r2SCAN gives silicon on the fluorine site in α-calcium fluoride a Bader charge of the Si atom in charge state +5 of 3.42 e, a Bader charge of the Si atom in charge state +3 of 1.83 e, a Bader charge of the Si atom in charge state +2 of 1.07 e, a Bader charge of the Si atom in charge state +1 of 0.36 e, a Bader charge of the Si atom in charge state 0 of -0.40 e and a Bader charge of the Si atom in charge state -1 of -1.16 e. r²SCAN+rVV10 gives a top Si atom (originally bonded to 4 O) carrying 1 SCH3 (the surface has 1 H on its O atoms) on amorphous SiO2 with 1.4 free OH per nm² (cell area 1.45 nm²) (remark: one patch of a glass that a learned potential made; the site is in a strained three-membered ring; the surface is metastable, as it has a lower form) a QTAIM charge of the Si atom of 3.23 e, a total ligand charge from Bader analysis of -0.68 e, a displacement of the Si atom away from the surface of -0.30 Å, a length of the shortest bond between Si and a surface atom of 1.60 Å and a number of surface bonds retained by the Si atom of 2. r2SCAN gives Si on Zr's site in ZrO2 (space group Pca21) a Bader charge of the Si atom in charge state 0 of 3.28 e, a Bader charge of the Si atom in charge state -1 of 2.52 e and a Bader charge of the Si atom in charge state -2 of 1.90 e. r²SCAN+rVV10 predicts that silicon on the tin site in alpha-tin monoxide has a Bader charge of the Si atom in charge state +1 of 2.45 e. r²SCAN+rVV10 predicts that a neutral Si atom on Ga's site in bare GaN(0001)-2×2 surface with Ga adatoms (surface supercell of 1.05 nm²) (remark: the polar slab has an unscreened field) has a Bader charge of the Si atom (in an adatom's place) of -0.20 e, a Bader charge of the Si atom (in the top atomic layer (a site that bears an adatom)) of 2.17 e, a Bader charge of the Si atom (in the top atomic layer (a threefold site)) of 2.34 e, a Bader charge of the Si atom (in the third atomic layer) of 3.14 e and a Bader charge of the Si atom (in the fifth atomic layer) of 3.14 e. r2SCAN predicts that silicon on the nitrogen site in anosovite-type tantalum(V) nitride (8f Wyckoff site, 4 Ta neighbours, mean distance 2.12 Å) (remark: this charge state isn't settled) has a Bader charge of the Si atom in charge state +7 of 3.13 e, a Bader charge of the Si atom in charge state +5 of 3.17 e, a Bader charge of the Si atom in charge state +3 of 2.12 e, a Bader charge of the Si atom in charge state +1 of 0.99 e and a Bader charge of the Si atom in charge state -1 of 1.01 e. r2SCAN gives silicon on the oxygen site in rhombohedral PZT 50/50 (space group R3m) (site 9b, coordination 1 Ti + 1 Zr, d_avg = 2.05 Å) a Bader charge of the Si atom in charge state +4 of 1.79 e, a Bader charge of the Si atom in charge state +2 of 1.22 e and a Bader charge of the Si atom in charge state -2 of -0.98 e. r2SCAN predicts that silicon at an interstitial site in monoclinic ordered Sc0.125Al0.875N (space group Cm) (alloy with an ordered atomic arrangement) (remark: this charge state isn't settled) has a Bader charge of the Si atom in charge state +2 of 1.60 e, a Bader charge of the Si atom in charge state -1 of -0.60 e and a Bader charge of the Si atom in charge state -2 of -1.17 e. r²SCAN+rVV10 predicts that Si on Se's site in cristobalite-like GeSe2 (space group I-42d) has a Bader charge of the Si atom in charge state +2 of 0.87 e, a Bader charge of the Si atom in charge state +1 of 0.55 e, a Bader charge of the Si atom in charge state 0 of 0.50 e, a Bader charge of the Si atom in charge state -1 of 0.59 e and a Bader charge of the Si atom in charge state -2 of 0.65 e. r2SCAN gives Si on Zn's site in Zn2SnO4 (space group P4122) (on the 4c site with 4 O neighbours at a mean 1.99 Å) a Bader charge of the Si atom in charge state +2 of 3.30 e. LAK gives Si on Mo's site in a stack of amorphous Al2O3 between Mo(110) electrodes (electrode termination layer at interface 1, bonded to 3 Al and 10 Mo atoms, sheet density 8.9×10¹³/cm²) (remark: one site in one model; unstable Bader basins) a silicon Bader charge of -1.04 e. r²SCAN+rVV10 predicts that silicon on the cadmium site in hexagonal cadmium selenide has a Bader charge of the Si atom in charge state +2 of 2.14 e. r2SCAN predicts that silicon on the hafnium site in monoclinic hafnium oxide has a Bader charge of the Si atom in charge state +4 of 3.31 e, a Bader charge of the Si atom in charge state +3 of 3.32 e, a Bader charge of the Si atom in charge state +2 of 3.31 e, a Bader charge of the Si atom in charge state 0 of 3.28 e, a Bader charge of the Si atom in charge state -1 of 2.51 e and a Bader charge of the Si atom in charge state -2 of 1.83 e. r2SCAN predicts that Si on W's site in WO3 (space group P21/c) (remark: this charge state isn't settled) has a Bader charge of the Si atom in charge state +1 of 3.36 e and a Bader charge of the Si atom in charge state -2 of 3.34 e. r2SCAN predicts that silicon at an interstitial site in alpha-aluminum fluoride (remark: this charge state isn't settled) has a Bader charge of the Si atom in charge state +4 of 3.43 e, a Bader charge of the Si atom in charge state +2 of 1.65 e, a Bader charge of the Si atom in charge state 0 of 0.25 e, a Bader charge of the Si atom in charge state -1 of -0.43 e and a Bader charge of the Si atom in charge state -2 of -1.10 e. r²SCAN+rVV10 predicts that interstitial Si in As2Se3 (space group C2/m) has a Bader charge of the Si atom in charge state +4 of 2.20 e, a Bader charge of the Si atom in charge state +2 of 1.92 e, a Bader charge of the Si atom in charge state +1 of 1.84 e and a Bader charge of the Si atom in charge state 0 of 1.90 e.